Computed values

1. AsF₅N₂ (P1): r2SCAN+rVV10 mh* at 15° from [101̄] 12 m_0, mh* at 19° from [101] 44 m_0
2. Pd₆SnZr (P4/mmm): DFT (r2SCAN) Vzz(Zr) 0.76 ×10²¹ V/m², EFG asymmetry (Zr) 0.00, magnitude of the Zr quadrupole coupling constant 3.21 MHz, Zr NQR frequency ν_NQR (highest line) 0.964 MHz, Vzz(Sn) 0.88 ×10²¹ V/m², EFG asymmetry (Sn) 0.00